Simulation summary

We ran r²SCAN molecular dynamics on the recoil ejection of S from the surface of initially bare Cu(110), then modified (added S: 5.6 per nm²) (kick along the outward normal to the S atom, which has 5 S-Cu bonds to the surface and is outermost, 0.72 nm² cell at 0 K, one trajectory after a recoil of 5.351 eV) and found that its atomic-sphere magnetic moment of the S at t = 9.41 fs is 0.00 μB, its atomic-sphere magnetic moment of the S at t = 20.47 fs is 0.00 μB, its atomic-sphere magnetic moment of the S at t = 34.8 fs is 0.58 μB, its atomic-sphere magnetic moment of the S at t = 50.97 fs is 0.81 μB, its atomic-sphere magnetic moment of the S at t = 75.64 fs is 0.95 μB and its atomic-sphere magnetic moment of the S at t = 109.61 fs is 1.02 μB.